compound  symmetry  case  functional  result
Mg6GeO8  Fm-3m  -  HSE06 hybrid DFT  formation enthalpy -2.61 eV per atom
MgBe2N2  P-3m1  (10-11) surface plane  r2SCAN meta-GGA  ionization potential (IP) 4.10 eV
CaPd4Ge2  P4_2/mnm  -  r2SCAN meta-GGA  mean atomic volume 17.2 A^3/atom
Ba2AuZn3  Cm  neutral Zn vacancy (VZn), Zn-rich limit  r2SCAN meta-GGA  ΔE_f 0.31 eV